Task: estimate the PBEsol result for Ir4RuTiW2 (space group Pmm2) (2:2 superlattice).
Answer: D_calc 18.46 g/cm3, mean NN distance 2.682 angstrom, cell parameter a 2.753 angstrom, cell length b 17.63 angstrom, length of lattice vector c 4.765 angstrom and mean bond length at the Ru site for 12-fold coordination 2.717 angstrom

Q: What does PBE give for B2CoFe (space group Pbcm) (2:2 superlattice) (remark: not the ground state)?
A: The D_calc is 7.196 g/cm3, the mean NN distance is 1.976 angstrom, the cell parameter a is 5.665 angstrom, the cell length b is 7.349 angstrom, the length of lattice vector c is 3.025 angstrom and the mean bond length at the Co site for 7-fold coordination is 2.117 angstrom.